At the DFT-PBEsol level, Li3BiO4 [I-43m] shows an electron effective mass of 0.42 m_0.
At the rVV10 level, an isolated sheet of rhombohedral NiO$_{2}$ [R$\bar{3}$m] (1L) shows an electron effective mass of 1.05 m_0.